InGaPSb (No. 115), Ge_{Sb} defect (next to 4 Ga), substituted fraction x = 1/8 / LDA (remark: doubtful: it includes the strain energy of another functional's geometry) / substitution energy: 0.38 eV
MgCd2STeSe (No. 15) / r²SCAN / electron band mass: 0.33 m₀
BaPtBi (No. 187), H_{i}⁰ defect, cell size N_atoms = 24 / HSE06 / D(E) averaged from about 0.4 eV below to about 0.4 eV above EF: 0.503 states/eV per atom
Nb2FeGa3 (No. 194) / HISS / D(E) averaged from about 0.4 eV below to about 0.4 eV above EF: 0.273 states/eV per atom / spin polarization near EF: -23.35 % / largest atomic spin magnetic moment: 2.731 μ_B